| crystal | symmetry | case | functional | remark | result | experimental value |
|---|---|---|---|---|---|---|
| W3Ga on a-SiO2 | - | - | DFT-r2SCAN | a learned potential made the glass | effective gate work function φm,eff 4.327 eV; electrode work function (WF) after interface cleavage 4.434 eV; unrelaxed W_sep 0.634 J/m^2 | - |
| cubic Ir2P(100) on top of hexagonal MgTe(11-20) | - | - | r2SCAN+rVV10 with HSE06 band edges | this method failed a lab check: a barrier's change between two metals on one substrate | Schottky barrier Φn 1.22 eV; Schottky barrier Φp 1.90 eV | - |
| zinc germanium arsenide | I-42d, No. 122 | - | dielectric-dependent hybrid r2SCAN | - | calculated bandgap including spin-orbit coupling 1.00 eV | band gap = 1.15 eV (chalcopyrite, 300 K) |
| Pm-3m NdCd(100) on Fm-3m NiO(100) | - | - | r2SCAN+rVV10 with HSE06 band edges | this method failed a lab check: a barrier's change between two metals on one substrate; 4f levels left out | Schottky barrier Φn 2.38 eV; Schottky barrier Φp 2.25 eV | - |
| Cd0.25Mg0.75S/Ge heterojunction on GaAs(110) | - | - | HSE06+SOC | - | valence band offset of Cd0.25Mg0.75S with respect to Ge -2.883 eV; calculated bandgap of Cd0.25Mg0.75S 3.708 eV; calculated bandgap of Ge 0.711 eV | - |
| interstitial fluorine at a rough SiO2/Si(001) interface | - | incorporated dose: 1.69x10^14 at/cm2 | DFT-HSE06 | another sort of site lies lower; a lone dopant may differ; an idealized interface; this method failed its lab check | E_seg (from bulk Si) -1.74 eV; upward shift of the SiO2 band edges relative to silicon caused by the dopant -0.25 eV | - |
| tetragonal Sn(110) on top of hexagonal GaN(10-10) | - | - | r2SCAN+rVV10 with HSE06 band edges | this method failed a lab check: a barrier's change between two metals on one substrate | Schottky barrier Φn 1.13 eV; Schottky barrier Φp 2.07 eV | - |
| cubic GdSb(100) on top of tetragonal OsAl2(001) | - | - | r2SCAN+rVV10 with HSE06 band edges | this method failed a lab check: a barrier's change between two metals on one substrate; 4f levels left out | Schottky barrier Φn 0.32 eV; Schottky barrier Φp 0.72 eV | - |
| tetragonal InGaAs2(112) [zincblende (110)] covered by cubic InAs(110), fit 2 | - | - | r2SCAN+rVV10 | not checked against measurements | valence band offset of InAs with respect to InGaAs2 -0.06 eV; conduction band offset of InAs with respect to InGaAs2 -0.26 eV | - |
| substitutional Se on the As site at the Al0.25Ga0.75As/GaAs(001) interface | - | incorporated dose: 1.56x10^14 at/cm2 | DFT-r2SCAN | - | E_seg (relative to bulk GaAs) -0.04 eV; E_seg (relative to bulk Al0.25Ga0.75As) 0.00 eV; solute energy within Al0.25Ga0.75As referenced to that within GaAs -0.04 eV | - |
| R-3m YOF(0001) on Fm-3m HfN(100) | - | - | r2SCAN+rVV10 | this method missed its lab check | film electronic permittivity (out-of-plane) 3.11 | - |
| hexagonal Ti2InN(0001) on top of hexagonal Al5C3N(0001) | - | - | r2SCAN+rVV10 with HSE06 band edges | this method failed a lab check: a barrier's change between two metals on one substrate | Schottky barrier Φn 0.26 eV; Schottky barrier Φp 2.04 eV | - |
| Pmc21 AlInN2(010) [wurtzite (10-10)] on R-3 CaSnO3(0001) | - | - | r2SCAN+rVV10 with HSE06 band edges | - | valence band offset of AlInN2 with respect to CaSnO3 2.41 eV; conduction band offset of AlInN2 with respect to CaSnO3 0.12 eV | - |
| P63/mmc Ti(10-10) on F-43m InSb(110) | - | - | r2SCAN+rVV10 with HSE06 band edges | this method failed a lab check: a barrier's change between two metals on one substrate | Schottky barrier Φp 0.45 eV | - |
| IrTe2/AlGaN2(0001) | - | - | DFT-r2SCAN | - | interfacial energy per unit area (γ_int) 1.37 J/m^2 | - |
| CdI2 on MoSSe | - | - | r2SCAN+rVV10 with HSE06 band edges | this method failed a lab check: barrier for holes | valence band offset of MoSSe with respect to CdI2 1.094 eV | - |